Calculated properties

Task: estimate the SevenNet-0+D3(BJ) (machine-learned potential) result for CuInP2Se6 (space group P-31c) (+1.5% biaxial strain in the (0001) plane, other dimensions held).
Answer: total energy per atom referenced to zero strain 2.613 meV atom⁻¹ and mean in-plane stress (negative in compression) 1.197 GPa

Q: What does MACE-MPA-0 (machine-learned potential) give for In4P3N (space group P-43m) (ε_biax = -0.8% in the (001) plane)?
A: The total energy per atom referenced to zero strain is 0.966 meV atom⁻¹ and the mean in-plane stress (negative in compression) is -0.804 GPa.

Task: estimate the MACE-MPA-0+D3(BJ) (machine-learned potential) result for BiSb3Se4Te2 (space group Pm) (+3% (001) biaxial strain, out-of-plane dimension fixed).
Answer: total energy per atom referenced to zero strain 14.12 meV atom⁻¹ and mean in-plane stress (negative in compression) 2.466 GPa

Task: estimate the MACE-MPA-0 (machine-learned potential) result for NaCrO2 (sodium chromium oxide) (space group C2/m) (under uniaxial strain of +3% in the [001] direction).
Answer: total energy per atom referenced to zero strain 5.092 meV atom⁻¹ and uniaxial stress (tension positive) 4.585 GPa

Task: estimate the DFT (PBEsol) result for a sheet of WTe2 (+1% biaxial strain in its plane).
Answer: total energy per atom referenced to zero strain 2.204 meV atom⁻¹ and average in-plane stress (tensile positive) 1.088 N/m

Task: estimate the PET-OMat-S (machine-learned potential) result for In3Ga3WO12 (indium gallium tungsten oxide) (space group R3) (ε_biax = -1% in the (0001) plane).
Answer: total energy per atom referenced to zero strain 1.120 meV atom⁻¹ and mean in-plane stress (negative in compression) -1.549 GPa

Task: estimate the MACE-MPA-0 (machine-learned potential) result for Fe2GaO4 (iron gallium oxide) (space group Imma) (ε_biax = -1.2% in the (001) plane).
Answer: total energy per atom referenced to zero strain 1.351 meV atom⁻¹ and mean in-plane stress (negative in compression) -1.620 GPa

Task: estimate the DFT-LDA result for Cu4Zn4AsP3 (space group P-43m) (+3% (001) biaxial strain, out-of-plane dimension fixed) (remark: doubtful).
Answer: total energy per atom referenced to zero strain 17.61 meV atom⁻¹

Q: What does DFT-LDA give for Ge2SSe (space group Pm) (ε_biax = +2% in the (001) plane)?
A: The total energy per atom referenced to zero strain is 5.363 meV atom⁻¹ and the mean in-plane stress (negative in compression) is 2.000 GPa.

Q: What does PET-OMat-S (machine-learned potential) give for moissanite-6H (SiC) (under uniaxial strain of +1.5% in the [0001] direction)?
A: The total energy per atom referenced to zero strain is 3.618 meV atom⁻¹ and the uniaxial stress (tension positive) is 7.417 GPa.

Task: estimate the DFT-LDA result for hexagonal BN (uniaxially strained by +2.4% along [11-20], zero transverse strain).
Answer: total energy per atom referenced to zero strain 13.04 meV atom⁻¹ and uniaxial stress (tension positive) 21.06 GPa

Task: estimate the WC result for hcp Cu (ε_biax = +2.4% in the (11-20) plane) (remark: doubtful).
Answer: total energy per atom referenced to zero strain 9.849 meV atom⁻¹

Q: What does SevenNet-0 (machine-learned potential) give for Co4HfZrSi4 (cobalt hafnium zirconium silicide) (space group C2/m) (+5.4% shear, axes [001] and [010])?
A: The total energy per atom referenced to zero strain is 8.342 meV atom⁻¹ and the shear stress τ is 3.756 GPa.

Q: What does PET-MAD-S 1.6 (machine-learned potential) give for TiNbGe2Si2 (space group F222) (under uniaxial strain of -1% in the [010] direction)?
A: The total energy per atom referenced to zero strain is 1.041 meV atom⁻¹ and the uniaxial stress (tension positive) is -2.260 GPa.

Task: estimate the DFT (PBE) result for Al3P2As (space group P3m1) (under uniaxial strain of -0.75% in the [1-100] direction).
Answer: total energy per atom referenced to zero strain 0.450 meV atom⁻¹ and uniaxial stress (tension positive) -0.882 GPa

Q: What does PET-OMat-S (machine-learned potential) give for Tl5Te3 (thallium telluride) (space group I4/mcm) (ε_biax = +2% in the (100) plane)?
A: The total energy per atom referenced to zero strain is 3.363 meV atom⁻¹ and the mean in-plane stress (negative in compression) is 0.753 GPa.

Task: estimate the PET-MAD-S 1.6 (machine-learned potential) result for RuCuAl intermetallic (space group F-43m) (ε_biax = -1.5% in the (111) plane).
Answer: total energy per atom referenced to zero strain 0.690 meV atom⁻¹ and mean in-plane stress (negative in compression) -0.512 GPa

Task: estimate the rev-vdW-DF2 result for WMoSeSTe2 (space group P3m1) (ε_biax = +4.5% in the (0001) plane) (remark: doubtful).
Answer: total energy per atom referenced to zero strain 48.35 meV atom⁻¹

Task: estimate the PBE+D3(BJ) result for NbMo3Se8 (niobium molybdenum selenide) (space group Pmm2) (-2.25% (001) biaxial strain, out-of-plane dimension fixed).
Answer: total energy per atom referenced to zero strain 9.994 meV atom⁻¹ and mean in-plane stress (negative in compression) -3.623 GPa

Q: What does PET-OMat-S+D3(BJ) (machine-learned potential) give for W2Mo2S3Se5 (space group P3m1) (ε_biax = +1.5% in the (0001) plane)?
A: The total energy per atom referenced to zero strain is 6.230 meV atom⁻¹ and the mean in-plane stress (negative in compression) is 3.444 GPa.

Task: estimate the PET-OMAD-S (machine-learned potential) result for HgBe3S2Se2 (space group Pmm2) (ε_biax = +2% in the (010) plane).
Answer: total energy per atom referenced to zero strain 6.816 meV atom⁻¹ and mean in-plane stress (negative in compression) 2.987 GPa

Task: estimate the PET-MAD-S 1.6 (machine-learned potential) result for Ti3W4 intermetallic (space group Fmmm) (under uniaxial strain of +0.8% in the [001] direction).
Answer: total energy per atom referenced to zero strain 0.646 meV atom⁻¹ and uniaxial stress (tension positive) 1.573 GPa

Q: What does DFT-LDA give for Zr2Br5Cl3 (space group P1) (+2.4% (010) biaxial strain, out-of-plane dimension fixed)?
A: The total energy per atom referenced to zero strain is 3.856 meV atom⁻¹ and the mean in-plane stress (negative in compression) is 0.828 GPa.

Task: estimate the DFT (PBEsol) result for PtPd2NiSi4 (space group Pm) (+3% uniaxial strain along [010]) (remark: doubtful).
Answer: total energy per atom referenced to zero strain 3.959 meV atom⁻¹

Task: estimate the PET-MAD-S 1.6 (machine-learned potential) result for Ta4Nb3C7 (space group R-3m) (+3% biaxial strain in the (0001) plane, other dimensions held).
Answer: total energy per atom referenced to zero strain 32.01 meV atom⁻¹ and mean in-plane stress (negative in compression) 15.19 GPa

Task: estimate the DFT (PBE) result for CuPt-ordered In2PAs (space group R3m) (ε_biax = +2% in the (0001) plane).
Answer: total energy per atom referenced to zero strain 7.494 meV atom⁻¹ and mean in-plane stress (negative in compression) 2.125 GPa

Task: estimate the PET-MAD-S 1.6 (machine-learned potential) result for orthorhombic BaTiO3 (+2.4% (001) biaxial strain, out-of-plane dimension fixed).
Answer: total energy per atom referenced to zero strain 15.04 meV atom⁻¹ and mean in-plane stress (negative in compression) 7.260 GPa

Task: estimate the DFT (PBEsol) result for MnS (manganese sulfide) (space group P6_3/mmc) (+3.38% shear, axes [1-100] and [0001]) (remark: doubtful: it includes the strain energy of another functional's geometry).
Answer: total energy per atom referenced to zero strain 1.276 meV atom⁻¹

Task: estimate the DFT (PBEsol) result for Ba2ZrSnO6 (space group P4/mmm) (+1.2% biaxial strain in the (001) plane).
Answer: total energy per atom referenced to zero strain 3.861 meV atom⁻¹ and mean in-plane stress (negative in compression) 3.801 GPa

Q: What does SevenNet-l3i5 (machine-learned potential) give for LiBiCr4O8 (lithium bismuth chromium oxide) (space group I-4m2) (under uniaxial strain of +2.4% in the [100] direction) (remark: doubtful)?
A: The total energy per atom referenced to zero strain is 1.849 meV atom⁻¹ and the uniaxial stress (tension positive) is 2.075 GPa.

Q: What does DFT (PBE) give for an atomically thin sheet of Bi4SeTe5 (uniaxial Δa/a0 = -1%, with a the shortest lattice vector)?
A: The total energy per atom referenced to zero strain is 0.639 meV atom⁻¹ and the in-plane uniaxial stress (+ tensile, − compressive) is -0.526 N/m.

Q: What does MACE-MPA-0 (machine-learned potential) give for Hf2ZrTiO8 (hafnium zirconium titanium oxide) (space group Pm) (ε_biax = +1.5% in the (001) plane)?
A: The total energy per atom referenced to zero strain is 2.432 meV atom⁻¹ and the mean in-plane stress (negative in compression) is 2.181 GPa.